Simulation summary

double perovskite Ba2MgWO6 (space group Fm-3m) | PET-OMAD-S (machine-learned potential) | longitudinal speed of sound in a polycrystal 5.676 km/s | transverse speed of sound in a polycrystal 3.293 km/s | elastic Debye temperature 460.2 K
L12 TiPd3, under biaxial strain of +1% in the (001) plane | PBEsol (remark: without LO-TO splitting) | highest zone-center phonon 218 cm⁻¹
PbMn2O6 (space group P-31m) | SevenNet-l3i5 (machine-learned potential) (remark: not the ground state) | elastic constant C44 60.41 GPa | Poisson's ratio (Hill average) 0.281 | longitudinal speed of sound in a polycrystal 5.516 km/s | transverse speed of sound in a polycrystal 3.042 km/s | elastic Debye temperature 448.0 K
Mg2Be4SeS5 (space group P1, no. 1) | HSE06 | calculated band gap 3.93 eV
silver aluminium oxide (space group I-42d, no. 122) | r²SCAN | lowest optical phonon at the zone centre (negative if imaginary) 59.61 cm⁻¹ | mean lattice thermal conductivity at 300 K 1.996 W/(m K) | lattice thermal conductivity across the c axis at 300 K 2.036 W/(m K) | lattice thermal conductivity along the c axis at 300 K 1.917 W/(m K) | mean lattice thermal conductivity at 300 K with a single isotope of each element 2.000 W/(m K)
HfTeSe (space group C2/m), at 2 GPa | rVV10 | density of states within about 0.2 eV of the Fermi level 0.146 states/eV per atom
Ir2Ni4In2BC (space group I4/mmm, no. 139) | LDA | formation energy -0.11 eV per atom
KH2N (space group P21/m, no. 11) | HSE06 | calculated band gap 3.61 eV